| crystal | space group | case | functional | density of states within about 0.2 eV of the Fermi energy [states/eV per atom] |
|---|---|---|---|---|
| AlBaPtSn₂ | Imm2 | in the unit cell of BaPtInSn₂ | DFT-HSE06 | 0.347 |